CoPdMnAl [Fm$\bar{3}$m, #225], random solid solution; DFT-r2SCAN; energy of mixing: -10.1 meV atom⁻¹; regular-solution interaction parameter: -0.081 eV per shared site; net spin magnetization: 1.26 μB/atom; mass per unit volume: 7.82 g/cm^3; volume expansion relative to Vegard's rule: 1.9 %
In$_{0.5}$Bi$_{1.5}$Se$_3$ [R$\bar{3}$m, #166], random solid solution; r2SCAN+rVV10; energy of mixing: 4.2 meV atom⁻¹; regular-solution interaction parameter: 0.057 eV per shared site; mass per unit volume: 7.15 g/cm^3; volume expansion relative to Vegard's rule: 0.3 %
Ta$_{2.5}$W$_{2.5}$Si$_3$ [I4/mcm, #140], random solid solution; DFT-r2SCAN; energy of mixing: -15.3 meV atom⁻¹; regular-solution interaction parameter: -0.098 eV per shared site; mass per unit volume: 13.79 g/cm^3; volume expansion relative to Vegard's rule: -0.2 %
Ti$_{0.758}$Sn$_{0.242}$Se$_2$ [P$\bar{3}$m1, #164], random solid solution; r2SCAN+rVV10; energy of mixing: 37.9 meV atom⁻¹; regular-solution interaction parameter: 0.620 eV per shared site; mass per unit volume: 5.29 g/cm^3; volume expansion relative to Vegard's rule: 1.3 %
Ni0.75Mg0.25MoO4 [P2/c], random alloy; r2SCAN+U; energy of mixing: 0.7 meV atom⁻¹; regular-solution interaction parameter: 0.022 eV per shared site; net spin magnetization: 0.00 μB/atom; mass per unit volume: 5.44 g/cm^3; volume expansion relative to Vegard's rule: -0.1 %
Ag$_{0.375}$Mg$_{0.625}$Te [P6$_3$mc, #186], random solid solution; r2SCAN+rVV10; energy of mixing: 59.3 meV atom⁻¹; regular-solution interaction parameter: 0.506 eV per shared site; net spin magnetization: 0.00 μB/atom; mass per unit volume: 4.71 g/cm^3; volume expansion relative to Vegard's rule: 1.4 %
IrSbS0.75Te0.25 [P213], random alloy; DFT-r2SCAN; energy of mixing: 43.0 meV atom⁻¹; regular-solution interaction parameter: 0.688 eV per shared site; mass per unit volume: 10.41 g/cm^3; volume expansion relative to Vegard's rule: 0.6 %
V$_{0.25}$Nb$_{0.75}$Al$_3$ [I4/mmm, #139], random solid solution; DFT-r2SCAN; energy of mixing: 6.1 meV atom⁻¹; regular-solution interaction parameter: 0.129 eV per shared site; mass per unit volume: 4.39 g/cm^3; volume expansion relative to Vegard's rule: 0.2 %
Sn$_{0.143}$Zn$_{0.857}$Se [F$\bar{4}$3m, #216], random solid solution; DFT-r2SCAN (remark: The cell didn't keep the structure that is given, since its atoms moved up to 1.5 Å from their sites, so its values are those of a distorted form); energy of mixing: 29.5 meV atom⁻¹; regular-solution interaction parameter: 0.481 eV per shared site; mass per unit volume: 5.26 g/cm^3; volume expansion relative to Vegard's rule: -2.3 %
Cu$_2$ZnSi$_{0.5}$Ge$_{0.5}$S$_4$ [Pmn2$_1$, #31], random solid solution; DFT-r2SCAN; energy of mixing: 1.0 meV atom⁻¹; regular-solution interaction parameter: 0.031 eV per shared site; mass per unit volume: 4.23 g/cm^3; volume expansion relative to Vegard's rule: 0.0 %
Co$_2$FeGa$_{0.75}$Si$_{0.25}$ [Fm$\bar{3}$m, #225], random solid solution; DFT-r2SCAN; energy of mixing: -12.8 meV atom⁻¹; regular-solution interaction parameter: -0.273 eV per shared site; net spin magnetization: 1.32 μB/atom; mass per unit volume: 8.58 g/cm^3; volume expansion relative to Vegard's rule: -0.2 %
Mg$_{0.25}$Co$_{0.75}$CrO$_4$ [Cmcm, #63], random solid solution; r2SCAN+U; energy of mixing: 0.1 meV atom⁻¹; regular-solution interaction parameter: 0.002 eV per shared site; net spin magnetization: 0.00 μB/atom; mass per unit volume: 3.86 g/cm^3; volume expansion relative to Vegard's rule: -0.1 %